Simulation summary

compound  case  theory  remark  average length of the bonds undergoing the stretching vibration [angstrom]  Cartesian IFC between the bonded atoms in the bond direction [eV/Å²]  proportion of the band due to the named motion [%]
α-cristobalite SiO₂(101) slab bearing 4.9 single silanols (≡Si-OH) per square nanometer of surface  band of the Hf-N stretch of N bonded to two C and Hf (mixed with the skeletal bend at N bonded to two C and Hf; rock of CH3 bonded to N; 2 modes per cell) at the reacting site after the step Ge-O-H* + Hf(NMe2)4 → Ge-O-Hf(NMe2)3* + HNMe2 (earlier: GeCl4 binds at O-H and loses Cl as HCl, then H2O replaces the grafted group's Cl with OH, releasing HCl (three times)), lateral cell size 1.6 nm²  r2SCAN+rVV10  the product may have lower forms  2.063  15.3  38